First-principles data

At the r2SCAN+rVV10 level, a surface O atom (bonded to 3 Zr, and to Si of the adsorbate; 0.6 Å below the adsorbate-free surface's top heavy atom) beside intact adsorbed Si(nPr)Cl3 on hydroxylated monoclinic ZrO₂ (1̄11) facet with 4.5 μ-OH groups per nm² (adsorption density 0.75 nm⁻²) (remark: partly dissociated, with a bond stretched by over 18%; at best metastable, as a reacted form is lower; a bond of the surface opens) shows a shortest bond length O-Zr of 2.29 Å, a longest bond length O-Zr of 2.49 Å and a bond length O-Si (to the adsorbate) of 1.74 Å.